Computed values

crystal & symmetry & case & method & remark & result \\
\hline
LaY$_2$NC$_2$ & P-3m1, #164 & -1% (0001) biaxial strain & LDA & - & density of states within about 0.2 eV of the Fermi energy 1.119 states/eV per atom; strain energy per atom 2.679 meV per atom; avg. in-plane stress (+ = tension) -2.521 GPa \\
CaSb$_2$ & Cmcm, #63 & - & MS0 & doubtful & density of states within about 0.2 eV of the Fermi energy 0.323 states/eV per atom \\
PtCu$_2$Al & P2/m, #10 & - & HSEsol & - & density of states within about 0.2 eV of the Fermi energy 0.235 states/eV per atom; mean magnitude of the group velocity on the Fermi surface 8.674 10⁵ m/s \\
WInAl2 & I4/mmm & - & LDA & - & density of states within about 0.2 eV of the Fermi energy 0.730 states/eV per atom; mean magnitude of the group velocity on the Fermi surface 2.649 10⁵ m/s \\
Hf$_2$N & R-3m, #166 & - & BLYP & - & density of states within about 0.2 eV of the Fermi energy 0.799 states/eV per atom; mean magnitude of the group velocity on the Fermi surface 3.500 10⁵ m/s \\
MnIr & Cmmm, #65 & - & LDA & not the ground state & density of states within about 0.2 eV of the Fermi energy 1.293 states/eV per atom; mean magnitude of the group velocity on the Fermi surface 2.711 10⁵ m/s; DOS spin polarization near E$_F$ 3.82 %; largest atomic spin magnetic moment 0.907 μB \\
ZrNi$_4$Au & F-43m, #216 & - & PBEsol & - & density of states within about 0.2 eV of the Fermi energy 0.637 states/eV per atom; polycrystalline shear modulus in the Voigt-Reuss-Hill approximation 98.39 GPa; Young's modulus (Voigt–Reuss–Hill average) 255.3 GPa; stiffness matrix element C11 324.9 GPa; stiffness matrix element C12 152.7 GPa; stiffness matrix element C44 107.6 GPa \\
Ta$_3$Ge$_5$As & C2, #5 & - & HSE06 & - & density of states within about 0.2 eV of the Fermi energy 0.254 states/eV per atom \\
ZrRhPdCu & Pmmm, #47 & - & vdW-DF3-opt1 & - & density of states within about 0.2 eV of the Fermi energy 0.211 states/eV per atom; mean magnitude of the group velocity on the Fermi surface 4.004 10⁵ m/s \\
CdSiN$_2$ & R-3m, #166 & at the lattice parameters of CdCN$_2$ & r2SCAN & - & density of states within about 0.2 eV of the Fermi energy 0.142 states/eV per atom \\
Mg$_2$Cu$_3$Sb & R-3m, #166 & - & PBEsol & - & density of states within about 0.2 eV of the Fermi energy 0.268 states/eV per atom; polycrystalline shear modulus in the Voigt-Reuss-Hill approximation 36.25 GPa; Young's modulus (Voigt–Reuss–Hill average) 95.57 GPa; stiffness matrix element C11 144.5 GPa; stiffness matrix element C12 55.23 GPa; stiffness matrix element C13 68.78 GPa \\
LuPtP & P-6m2, #187 & at the lattice parameters of YPtP & mBEEF & - & density of states within about 0.2 eV of the Fermi energy 0.336 states/eV per atom; mean magnitude of the group velocity on the Fermi surface 6.422 10⁵ m/s \\